Calculated properties

Calculations on an interstitial F atom adjacent to a Zn substitutional in Si (charge +1, spin 1, about Cs symmetry, nucleus: Si with 3 Si at 2.32 to 2.34 Å and 1 Zn at 2.42 Å, 4.2 Å from the atom with the most spin, mean of 2 alike) with PBEsol on HSE06 geometries (remark: the ground state is unsure; not fully relaxed; sensitive to the k-mesh; the isotropic part lacks core polarization) yield a ²⁹Si isotropic hf coupling (A_xx + A_yy + A_zz)/3 of -13.4 MHz and an A_dip(²⁹Si) (A∥ = A_iso + 2A_dip) of -9.20 MHz.